Computed values

[revPBE+D3(BJ)] cubic cesium silver antimony chloride: calculated VBM–CBM gap = 1.4 eV
[GGA-PBEsol] Sc4In3N7 [P-1], nitrogen-site oxygen (ON) (next to 3 In and 3 Sc), 1 in 14: substitution energy = -2.3 eV
[optB86b-vdW] ordered Zr0.5Ti0.5Se1.5Te0.5 [Pm], nanosheet, 5 layers (remark: doubtful): work function φ = 5.2 eV
[SevenNet-l3i5 (machine-learned potential)] ordered InGa0.5Al0.5O3 [R3]: bulk elastic modulus = 162 GPa